DFT results

LAK on r2SCAN geometries predicts that an O atom (bonded to 1 In, 1 Ga and 1 Zn; 2.97 Å from the defect) at an O vacancy with one H 2.1 Å away (charge -1; as H on metal; the missing O was bonded to 2 In and 2 Zn; the metals nearest to the vacant site are In at 1.4 Å, Zn at 2.2 Å, Zn at 2.6 Å, Zn at 2.7 Å and In at 2.7 Å) in In-Ga-Zn oxide (amorphous, 5:1:6 metal atomic ratio) (remark: such values missed their lab check; a learned potential made the glass; the structure isn't a minimum in HSE06; it may ionize in a larger cell; metals trap two of the electrons, and in HSE06 such forms are almost never as stable as charge +1) has a ¹⁷O NMR quadrupolar coupling parameter C_Q of 3.46 MHz.
HSE06 ΔSCF on r2SCAN geometries gives a Ga atom (with a share of the trapped electrons; neighbours O at 1.91, 1.91 and 1.98 Å; nearest metal In at 2.68 Å; 2.96 Å from the defect) at interstitial H (charge -1; as a hydroxyl; nearest metals Ga at 2.4 Å, Zn at 2.4 Å, In at 2.7 Å, Ga at 3.0 Å and Ga at 3.0 Å) in In-Ga-Zn oxide (amorphous, 1:3:2 metal atomic ratio) (remark: not checked against measurements; a learned potential made the glass; metals trap two of the electrons, and in HSE06 such forms are almost never as stable as charge +1; without the cell's charged background, about 0.2 eV higher per unit of positive charge) a Ga 2p BE shift vs. mean Ga BE of the defect-free film of -0.75 eV.
optB86b-vdW on r2SCAN geometries predicts that vacancy-assisted Hf migration in TiSi<sub>2</sub> in Cmcm, #63 (on the Ti site, paired with a V_Ti, axes a < c < b) (remark: not checked against measurements; activation energies built on it missed their lab check) has a migration barrier E<sub>m</sub> (∥ [001]) of 5.36 eV, an in-plane (010) migration barrier, upper bound of 6.03 eV and an energy of the highest solute–vacancy exchange transition state above the lowest-energy solute–vacancy pair of 5.35 eV.
r2SCAN molecular dynamics predicts that the recoil ejection of Cl from the surface of reconstructed OH-terminated amorphous SiO<sub>2</sub> surface with 2.8 HCl/nm² added (kick along the outward normal to the Cl atom, which has no covalent bonds to the surface and lies 0.25 Å below the highest atom, 1.45 nm² cell at 0 K) (remark: not checked against measurements; a learned potential made the glass) has a residual outward E<sub>trans</sub> of escaped HCl (est., E<sub>recoil</sub> = 1.994 eV) of 0.06 eV, a residual outward E<sub>trans</sub> of escaped HCl (est., E<sub>recoil</sub> = 2.161 eV) of 0.12 eV, a residual outward E<sub>trans</sub> of escaped HCl (est., E<sub>recoil</sub> = 2.979 eV) of 0.13 eV, an est. post-escape outward K.E. of Cl (recoil energy 7.786 eV) of 0.26 eV and an est. post-escape outward K.E. of Cl (recoil energy 8.214 eV) of 0.85 eV.
DFT-HSE06 gives an O vacancy holding one H (charge 0; as H on metal; the missing O was bonded to 4 In; nearest metals In at 1.8 Å, In at 2.4 Å, In at 2.7 Å, In at 2.7 Å and Zn at 3.4 Å) in amorphous indium zinc oxide with an atomic In:Zn ratio of 5:1 (remark: not checked against measurements; a learned potential made the glass; it may ionize in a larger cell) a relative energy referenced to the average of the two adjacent charge states (if positive, not stable at any Fermi level) of 0.93 eV.
RPBE//r2SCAN+rVV10 predicts that the reaction YH* + F* + SiH4(g) → YH2* + SiH3F(g) at a top Y atom (originally bonded to 3 O and 3 F) on F-terminated bixbyite Y<sub>2</sub>O<sub>3</sub>(111) (3.1 F nm⁻²) (surface area of 1.94 nm² per cell) (remark: not checked against measurements) has a reaction energy of ligand uptake of 1.21 eV.
TASK on r2SCAN geometries predicts that ZnSe:Na (F-43m, N_Na = 6.9×10²⁰ cm⁻³, 3.12% of Zn sites) (neutral dopants on a regular lattice, r2SCAN cell of the dopant-free crystal, SOC off) (remark: not checked against measurements) has a doping-induced valence band edge shift (aligned at the host cores) of 0.069 eV, a valence-band-edge spectral weight after doping of 93 %, a Na contribution to the valence band maximum of 0.1 %, a ΔE<sub>CBM</sub> (doped minus undoped, host cores aligned) of 0.097 eV, a Bloch spectral weight of the CB edge of 95 % and an atom-projected weight of Na at the conduction band edge E<sub>C</sub> of 0.1 %.
RPBE predicts that S diffusion along the coincidence-site-lattice interface between Ir(111) and Al-terminated α-Al<sub>2</sub>O<sub>3</sub>(0001) (3:1 surface unit cells, twist angle 30°, in-plane strain in Al<sub>2</sub>O<sub>3</sub> of -1.1% and -1.1%) (remark: the same calculation in r2SCAN missed its lab check; an idealized interface; the cell's two interfaces act on each other across the thin layer) has a segregation energy relative to the most stable site in bulk Ir (negative = favourable) of -1.40 eV.
RPBE//rev-vdW-DF2 predicts that Cu(acac)2 adsorbed on Al-terminated θ-CuAl2(001) precovered with 21.9 Cu per nm² (1.83 nm² cell, acac: acetylacetonate) (remark: the same calculation in rev-vdW-DF2 missed its lab check on clean surfaces; the surface itself rearranges; the layer rearranges into a lower form than its reference; an adsorbed state may be short-lived; it may split as it lands; the layer is metastable; the clean surface was searched harder than the layer) has a change in adsorption energy relative to the clean surface (positive = weaker binding) of 1.37 eV.
DFT-r2SCAN gives P on Si's site next to a vacancy of Hf in HfSiO4 in I41/amd (charge -3, C2v symmetry, atom: the defect's P, with 4 O as neighbours) an ω<sub>E</sub> (stiffest axis, all other atoms clamped) of 837 cm-1, a single-atom vibrational frequency along the axis of intermediate stiffness with all other atoms frozen of 754 cm-1 and a lowest vibrational wavenumber from the single-atom partial Hessian (all other atoms frozen) of 639 cm-1.
rev-vdW-DF2 predicts that chd adsorbed on Rh(111) precovered with 11.9 H per nm² (1.01 nm² cell, chd: 1,3-cyclohexadiene) (remark: this method missed its lab check on clean surfaces) has an adsorption energy E<sub>ads</sub> (negative = bound) of -1.94 eV and a change in adsorption energy relative to the clean surface (positive = weaker binding) of 0.46 eV.
HSE06 on r2SCAN geometries predicts that bulk BAs (F-43m) in which Ge substitutes for 3.12% of the B (N_Ge = 1.1×10²¹ cm⁻³) (neutral dopants on a regular lattice, r2SCAN cell of the dopant-free crystal, SOC off) (remark: this method missed its lab check) has a Fermi energy measured from the top of the valence band of 2.004 eV, an electron effective mass from the plasma frequency of 0.361 m₀ and an intraband plasma frequency of 2.09 eV.
optB88-vdW//rev-vdW-DF2 predicts that the breakup of the adsorbed ruthenium complex Ru(cyclo[CH<sub>2</sub>CHCHCHCHCH])(C<sub>6</sub>H<sub>6</sub>) into surface-bound Ru(C<sub>6</sub>H<sub>6</sub>) and cyclo[CH<sub>2</sub>CHCHCHCHCH] fragments on RuAl(110) terminated by aluminum and ruthenium (remark: the same calculation in rev-vdW-DF2 missed its lab check; an adsorbate's ring lies on the surface, and has nearly left its metal) has an E<sub>TS</sub> − E<sub>IS</sub>, with the adsorbed reactant as initial state of 0.39 eV.
r2SCAN+rVV10 predicts that the etch step (*Ge)2GeBr2 + HBr(g) → (*Ge)GeBr3 + *GeH (HBr breaking the Ge-Ge back bond; once the site has reacted with 1 HBr) on Ge(111), with one H on each top Ge atom (1.25 nm² cell) (remark: not checked against measurements) has an initial-state adsorption energy E<sub>ad</sub> (negative for binding) of -0.27 eV and an E(product) − E(separated reactants) of -0.13 eV.
DFT-PBEsol gives AlCo in Pm-3m, #221 ((110)[001] shear with a fixed superimposed hydrostatic pressure of 8 GPa, other stresses relaxed to their hydrostatic values, stress and strain in excess of the hydrostatic preload) a true shear stress τ at γ = 21% of 24.9 GPa, a true shear stress τ at γ = 24.5% of 25.9 GPa, a true shear stress τ at γ = 28% of 26.2 GPa, a true shear stress τ at γ = 31.5% of 25.7 GPa and a true shear stress τ at γ = 35% of 24.6 GPa.
DFT-r2SCAN gives S diffusion along the coincidence interface of Rh(111) with Al-terminated α-Al2O3(0001) (matched at 3:1 surface cells, rotated by 30°, Al2O3 strained by -2.2% and -2.2%) (remark: this method missed its lab check; an idealized interface; the cell's two interfaces act on each other across the thin layer) a migration energy of the S–vacancy pair on Rh sites along [-101] of 1.11 eV, a migration energy of the S–vacancy pair on Rh sites along [1-21] of 1.11 eV, an energy barrier for S interstitial or interstitialcy migration along [-101] of 0.85 eV and an energy barrier for S interstitial or interstitialcy migration along [1-21] of 0.85 eV.